{"formula": "monoclinic Ag2HgGeSeS3", "sg": "Cm, No. 8", "xc": "r²SCAN+rVV10", "volume [Å³ per atom]": 23.4}
{"formula": "triclinic Hg8Cd7VTe8S8", "sg": "P1, No. 1", "xc": "r²SCAN+rVV10", "volume [Å³ per atom]": 29.4}
{"formula": "orthorhombic Sc2Al3", "sg": "Fdd2, No. 43", "xc": "r²SCAN+rVV10", "density [g/cm³]": 2.97, "energy above competing phases [meV/atom]": 57, "cohesive energy [eV/atom]": 4.39, "states at Fermi level [per eV per atom]": 0.72}
{"formula": "trigonal InSiTe3", "sg": "P-31m, No. 162", "case": "Ge substituting for In (Ge_In)", "xc": "the study of a defect in HSE06 (with r²SCAN+rVV10's lattice and size correction)", "defect's donor level by HSE06, below the conduction-band bottom [eV]": 0.82, "defect's acceptor level by HSE06, above the valence-band top [eV]": 0.37, "defect's deepest level by HSE06, from the nearer band edge [eV]": 0.37}
{"formula": "monoclinic Cs24LaPr7O24", "sg": "Cm, No. 8", "xc": "r²SCAN0", "energy of formation [eV per atom]": -1.95}
{"formula": "orthorhombic PbDyCuSe3", "sg": "Pnma, No. 62", "xc": "r2SCAN meta-GGA", "shear modulus [GPa]": 26, "Young's modulus [GPa]": 67}
{"formula": "cubic Ni21Ga2B6", "sg": "Fm-3m, No. 225", "xc": "r2SCAN meta-GGA", "energy of formation [eV per atom]": -0.29}
{"formula": "Rb3Mg2Br7", "sg": "I4/mmm", "case": "(101) surface", "xc": "r²SCAN+rVV10", "surface energy [J/m²]": 0.27}
{"formula": "orthorhombic Ni8GaAs2", "sg": "Immm, No. 71", "xc": "r²SCAN+rVV10", "net moment [μB per atom]": 0.00}
{"formula": "rhombohedral ordered Ga0.5Al0.5O", "sg": "R-3m, No. 166", "xc": "HSE06 hybrid DFT", "bulk modulus in HSE06 [GPa]": 179, "shear modulus in HSE06 [GPa]": 134, "Young's modulus in HSE06 [GPa]": 321}
{"formula": "marcasite FeTe2", "sg": "Pnnm, No. 58", "case": "Ni substituting for Fe (Ni_Fe)", "xc": "the study of a defect (r²SCAN, along one configuration coordinate)", "width of the defect's emission band at half its height, at 300 K [eV]": 0.12}
{"formula": "1T-ZrSe2", "xc": "r²SCAN+D4", "exfoliation energy [meV/Å²]": 14.3, "depth of a free layer's highest filled level below the vacuum's [eV]": 5.981, "net moment of a free layer [μB per nm²]": 0, "calculated excess of a free layer's least direct gap over its band gap [eV]": 0.59, "calculated excess of a free layer's band gap over the crystal's [eV]": 0.15}
{"formula": "tetragonal Cs3Sr2Cl7", "sg": "I4/mmm, No. 139", "xc": "r2SCAN meta-GGA", "volume [Å³ per atom]": 38.1}
{"formula": "CsCl-type NdZn", "case": "(2 1 0) slab", "xc": "r2SCAN meta-GGA", "surface energy [J/m²]": 1.13}
{"formula": "tetragonal Ag3PbS4", "sg": "I-42m, No. 121", "case": "neutral Ag monovacancy (V_Ag)", "xc": "r²SCAN+rVV10", "change of the net moment by a vacancy [μB]": 0.00}
{"formula": "normal spinel MgAl2O4", "case": "(1 0 0) slab", "xc": "r2SCAN meta-GGA", "surface energy [J/m²]": 1.41, "experiment": "MgAl2O4 (spinel, Fd-3m): mean surface energy = 1.8 J/m² (surface enthalpy, average over faces, derived indirectly, oxide melt solution calorimetry)"}